Calculated properties

TaTiN₂ [I4₁/amd], O interstitial migration, on the way O takes a site of N and pushes that atom out, at the highest saddle for diffusion in three dimensions, O next to 2 Ti and 2 Ta and 2 N, host N displaced off the lattice sites; r2SCAN meta-GGA (remark: the real crystal is probably full of vacancies, unlike this ideal one); vibrational energy ħω of O in the fixed host (lowest of three modes): 51 meV; vibrational energy ħω of O in the fixed host (middle of three modes): 78 meV; vibrational energy ħω of O in the fixed host (highest of three modes): 98 meV
MoSi₂ (moly disilicide) [I4/mmm], O interstitial migration, at the highest saddle for diffusion in three dimensions, O next to 2 Si; r2SCAN meta-GGA; vibrational energy ħω of O in the fixed host (lower of two modes across the path): 35 meV; vibrational energy ħω of O in the fixed host (higher of two modes across the path): 107 meV